Within r2SCAN, ThRhAs (P-42m) is found to have an atomic volume of 23.3 Å³/atom.